Task: estimate the GGA-PBEsol result for Cu6Al [No. 148].
Answer: density of states within about 0.2 eV of the Fermi level 0.307 states/eV per atom